Calculated properties

Crystal & Case & Theory & Remark & Length of the shortest adsorbate-to-surface H-Ru bond [angstrom] \\
\hline
B2H6 adsorbed on bare RuAl(110) & coverage 1.00 per nm², intact & vdW-DF2 & at best metastable, as a reacted form is lower in r2SCAN+rVV10 & 1.96 \\
hydrogen atom bound to the bare ruthenium(0001) surface & surface coverage 0.99 /nm² & RPBE & - & 1.90 \\